formula; symmetry; system; functional; remark; result; measured
Au5 Ni1; -; (100)-oriented film, ~13 Å thick ({100} of the parent tetragonal lattice), outermost Au replaced by Cu; GGA-PBEsol; -; "average nearest-neighbour interatomic distance 2.580 Å; vertical distance between the top and bottom atoms 10.92 Å; nearest-neighbour distance from a substitution site to the rest of the slab 2.459 Å"; -
Hf2 La6 Sc1; Immm, No. 71; -; MS0; -; cell volume per atom 30.3 Å^3/atom; -
SbAlTe3; P21/m; (010) surface, 6.1 Å film; SCAN; doubtful: it includes the strain energy of another functional's geometry; specific surface energy 0.27 J m⁻²; -
Co1 Ni2 Si10 Ti2; R-3m, No. 166; neutral vacancy on the Si sublattice (next to 1 Co, 3 Ni and 6 Si), 45-atom simulation cell, with respect to the elemental phases; GGA-PBEsol; -; formation energy 1.84 eV; -
Ba6 N6 O1 Ru2; R-3, No. 148; -; HSE; doubtful: the cells may be in different spin or electronic states, so their differences needn't come from the stated change; largest atomic spin magnetic moment 0.842 Bohr magnetons; -
Zr2IrZn; P21/m; -; SG4; -; density of states within about 0.2 eV of the Fermi energy 0.517 states/eV per atom; -
Ga2 Ti5 Zn1; C2/m, No. 12; Au incorporated on the Zn sublattice, sublattice concentration 1/4; HSE; -; density of states within about 0.4 eV of the Fermi energy 0.652 states/eV per atom; -
Cu1 Mo1 Nb2; P4/mmm, No. 123; Hf incorporated on the Mo sublattice, sublattice concentration 1/8; r²SCAN; -; "cell parameter a 3.280 Å; c-axis lattice parameter 5.963 Å; mean dopant–neighbour distance over the 14 closest atoms 2.979 Å; change in average atomic volume 1.045 %"; -
Ag2 Br4 Pb1; C2/m, No. 12; (0 1 0) slab, film thickness 11.2 Å; LDA; doubtful: it includes the strain energy of another functional's geometry; specific surface energy 0.27 J m⁻²; -
alpha′-CoFe; -; Os incorporated on the Fe sublattice, sublattice concentration 1/16; r²SCAN; -; "density of states within about 0.4 eV of the Fermi energy 0.472 states/eV per atom; spin polarization P close to the Fermi level -35.66 %; net spin magnetisation per cell 75.9 Bohr magnetons; largest atomic spin magnetic moment 3.122 Bohr magnetons"; -
Mo2 S8 Ta1 W1; Imm2, No. 44; -; r2SCAN+D3(BJ); -; ΔH_f -1.08 eV atom⁻¹; -
Mg2 O6 P1 Sb1; Cmcm, No. 63; -; MACE-MPA-0 (machine-learned potential); -; elastic Debye temperature θ_D 423.0 K; -
O4 Ti1 V1; I-4m2, No. 119; -; LAK; -; magnetization M 0.17 μ_B/atom; -
Co2 Ga2 Sr1; P4/nmm, No. 129; (1 0 0) slab, film thickness 4.2 Å; GGA-PBEsol; -; specific surface energy 0.93 J m⁻²; -
Fe1 In2 Se4; I-42m, No. 121; Ag incorporated on the Fe sublattice, sublattice concentration 1/5; r2SCAN+rVV10; doubtful: it includes the strain energy of another functional's geometry; substitution energy E_sub 0.46 eV; -
ScHfZr6; P-6m2; Mo substituting for Zr (site 1 of 2), 1 in 18; GGA-PBEsol; doubtful; substitution energy E_sub 1.05 eV; -
Co1 Cu3 Ni3; R3m, No. 160; -; EAM (force field); -; cell volume per atom 11.3 Å^3/atom; -
Ag1 Cu1 Ga1; P-6m2, No. 187; neutral antisite Ag on the Cu sublattice, 36-atom host supercell; GGA-PBEsol; doubtful; density of states within about 0.4 eV of the Fermi energy 0.282 states/eV per atom; -
BaAg2GeS4; I222; (001) surface, 11.9 Å film; GGA-PBEsol; -; ionisation energy 4.98 eV; -
Al5 In1 N3 P3; P3m1, No. 156; neutral N self-interstitial, 48-atom simulation cell, with respect to the elemental phases; PBEsol+D3(BJ); doubtful: it includes the strain energy of another functional's geometry; formation energy -1.94 eV; -
zinc-blende AlAs; -; (1 1 0) slab, film thickness 12.1 Å; r²SCAN; -; ionisation energy 5.62 eV; AlAs (F-43m): ionisation energy = 6 eV
In2 Ir2 Pd1 Ti3 Zn1; Amm2, No. 38; -; WC; doubtful: it includes the strain energy of another functional's geometry; ΔH_f -0.55 eV atom⁻¹; -
Cu2ZnGa2Se4S; Cm; -; HSE; -; theoretical band gap 1.07 eV; -
Fe1 Mn1; R-3m, No. 166; -; GGA-PBEsol; -; "cell parameter a 2.425 Å; c-axis lattice parameter 11.91 Å; mass density 9.102 g/cc; average nearest-neighbour interatomic distance 2.425 Å; smallest interatomic separation 2.425 Å"; -
Bi2 F8 Ni1; C2/m, No. 12; nanosheet, 2L; HSE; not the ground state; largest atomic spin magnetic moment 1.799 Bohr magnetons; -
As3 B4 Ga2 Sb3; P3m1, No. 156; neutral vacancy on the Ga sublattice (next to 3 As and 1 Sb), 36-atom simulation cell, with respect to the elemental phases; HSE; doubtful: it includes the strain energy of another functional's geometry; formation energy 2.57 eV; -
Fe3 Si4; C2/m, No. 12; (0 1 0) slab, film thickness 7.2 Å; HSE; -; magnetization M 1.08 μ_B/atom; -
Al2 Au3 Ni1 Zr2; P3m1, No. 156; -; r2SCAN+rVV10; -; ΔH_f -0.61 eV atom⁻¹; -
Al7 Au1 La2; P4mm, No. 99; -; r²SCAN; -; density of states within about 0.4 eV of the Fermi energy 0.353 states/eV per atom; -
Fe1 Mn1 S3; P2₁/m, No. 11; (0 1 0) slab, film thickness 8.1 Å; r²SCAN; doubtful; specific surface energy 0.69 J m⁻²; -
Co5 Ta1 Ti5 W1; Imm2, No. 44; -; GGA-PBEsol; -; magnetization M 0.20 μ_B/atom; -
Au4 Fe1 Pt1; C2/m, No. 12; -; r²SCAN; -; magnetization M 0.57 μ_B/atom; -